Computed values

In₃S₄ (space group I4₁/amd), Cd at the In position (6-fold site), substituted fraction x = 1/12 | rev-vdW-DF2 | mean density of states in a window of roughly ±0.4 eV centred on EF 0.274 states/eV per atom
CaSc2Zr3N6 (space group P-1), Bi substituting for Zr (site 2 of 2), 1 in 9 | PBEsol | mean density of states in a window of roughly ±0.4 eV centred on EF 0.189 states/eV per atom
Sc3RuAl3Sn2 (space group P-62m), Hf substituting for Sc, 1 in 9 | r2SCAN | mean density of states in a window of roughly ±0.4 eV centred on EF 0.282 states/eV per atom
ScIrRh₆ (space group Fm3̄m), neutral Ir-on-Rh antisite defect, periodic cell with 32 atoms | OFR2 | mean density of states in a window of roughly ±0.4 eV centred on EF 0.903 states/eV per atom
Nb₂TiVO₈ (space group Cmmm) | r2SCAN | mean density of states in a window of roughly ±0.4 eV centred on EF 0.348 states/eV per atom | spin polarization P close to the Fermi level 63.60 % | maximum local spin moment 1.834 μ_B
zinc-blende manganese mononitride (space group F4̄3m), Ti at the Mn position, substituted fraction x = 1/16 | TPSS (remark: doubtful: the cells may differ in a second way, such as a distortion that only some of them made, so their differences needn't come from the stated change) | mean density of states in a window of roughly ±0.4 eV centred on EF 0.571 states/eV per atom | spin polarization P close to the Fermi level -68.95 % | total spin moment ms of the cell 16.98 μ_B | maximum local spin moment 1.265 μ_B
C15 TiCo₂ | optB86b-vdW | mean density of states in a window of roughly ±0.4 eV centred on EF 1.420 states/eV per atom
tetragonal iron disilicide | HSEsol | mean density of states in a window of roughly ±0.4 eV centred on EF 0.256 states/eV per atom
Si₃GeSn₂ (space group P3m1), Sb at the Sn position (site 1 of 4), substituted fraction x = 1/12 | optPBE-vdW | mean density of states in a window of roughly ±0.4 eV centred on EF 0.217 states/eV per atom
CaMg₂Pd₉ (space group P4/mmm) | vdW-DF-cx | mean density of states in a window of roughly ±0.4 eV centred on EF 0.816 states/eV per atom
UAsSb (space group P4/nmm), Sc at the U position, substituted fraction x = 1/8 | PBEsol | mean density of states in a window of roughly ±0.4 eV centred on EF 1.709 states/eV per atom | spin polarization P close to the Fermi level 11.78 % | total spin moment ms of the cell 2.043 μ_B | maximum local spin moment 1.580 μ_B
Zr10CrSb4As (space group C2), neutral As-on-Sb antisite, 32-atom cell | r2SCAN | mean density of states in a window of roughly ±0.4 eV centred on EF 0.780 states/eV per atom